Calculated properties

DFT-PBEsol predicts that BaSiF6 (R-3m) (remark: without LO-TO splitting) has an ω_max(Γ) of 699 1/cm.
DFT-r2SCAN gives RaBe2AsP (Cmcm) a hole eff. mass (directional harmonic avg.) of 0.247 mₑ, a highest Γ-point phonon frequency of the simulation cell of 550.8 1/cm and an energy relative to the composition-weighted average of RaBe2P2 and RaBe2As2 in their I4/mmm forms of 0.793 meV per atom.